{"formula": "carbon (C)", "sg": "Fd3̄m, no. 227", "case": "complex of a substitutional beryllium dopant and a substitutional sulfur dopant (Be_C–S_C), charge -1, spin 1/2, about Cs symmetry, nucleus: S with 3 C at 1.70 to 1.78 Å and 1 Be at 1.76 Å, part of the defect and with the most spin", "xc": "PBEsol on HSE06 geometries", "³³S nuclear quadrupole coupling constant [MHz]": 25.0, "Voronoi spin population of the atom [electrons]": 0.212}
{"formula": "B4 zinc oxide", "case": "complex of a substitutional lithium impurity at the zinc site and a substitutional sulfur impurity at the oxygen site (Li_Zn–S_O), charge 0, spin 1/2, about Cs symmetry, nucleus: S with 3 Zn at 2.28 to 2.30 Å and 1 Li at 2.43 Å, part of the defect and with the most spin", "xc": "DD-PBE0 on HSE06 geometries", "remark": "this charge is never the stable one", "³³S nuclear quadrupole coupling constant [MHz]": -32.6, "Voronoi spin population of the atom [electrons]": 0.587}
{"formula": "4H-silicon carbide", "case": "complex of a substitutional sulfur impurity at the carbon site and a nitrogen interstitial defect (S_C–Nᵢ), 4H polytype, charge 0, spin 1/2, on the hexagonal site of C, about C1 symmetry, nucleus: S with 1 N at 1.59 Å and 3 Si at 2.07 to 2.37 Å, part of the defect, 2.14 Å from the atom with the most spin", "xc": "r2SCAN on HSE06 geometries", "remark": "this charge is never the stable one", "³³S nuclear quadrupole coupling constant [MHz]": -32.2, "Voronoi spin population of the atom [electrons]": 0.022}
{"formula": "zinc-blende GaP", "sg": "F-43m", "case": "N on P's site next to S on P's site, charge 0, spin 1/2, about Cs symmetry, nucleus: S with 4 Ga at 2.40 to 2.59 Å, part of the defect, 2.59 Å from the atom with the most spin", "xc": "DD-PBE0 on HSE06 geometries", "remark": "this charge is never the stable one", "³³S nuclear quadrupole coupling constant [MHz]": 5.69, "Voronoi spin population of the atom [electrons]": 0.054}
{"formula": "2H-aluminum nitride", "case": "complex of a substitutional sulfur impurity at the nitrogen site and an aluminum vacancy (S_N–V_Al), charge -1, spin 1/2, about C1 symmetry, nucleus: S with 3 Al at 2.21 to 2.24 Å, part of the defect, 3.0 Å from the atom with the most spin", "xc": "DFT-HSE06", "³³S nuclear quadrupole coupling constant [MHz]": 3.83, "quadrupolar asymmetry parameter η_Q": 0.54, "Voronoi spin population of the atom [electrons]": 0.042, "site-projected net spin of s character (PAW sphere) [electrons]": 0.005, "integrated p spin density inside the atomic PAW sphere [electrons]": 0.027, "atomic d spin population ρ_d (PAW sphere) [electrons]": 0.001}
{"formula": "beta-gallium oxide", "sg": "C2/m, no. 12", "case": "substitutional sulfur impurity at the oxygen site (S_O), charge +1, spin 1/2, on the O site with 3 Ga at a mean 1.91 Å, about C1 symmetry, nucleus: S with 3 Ga at 2.22 to 2.46 Å and 1 O at 2.54 Å, part of the defect and with the most spin", "xc": "r2SCAN on HSE06 geometries", "remark": "this charge is never the stable one", "³³S nuclear quadrupole coupling constant [MHz]": -28.5, "Voronoi spin population of the atom [electrons]": 0.526}